compound	space group	system	method	remark	formation energy relative to that of B's most stable site (extreme Si-rich limit, where a native defect costs no energy) [eV]
MoSi2	I4/mmm	B_Si defect	DFT-PBEsol	not checked against measurements	1.21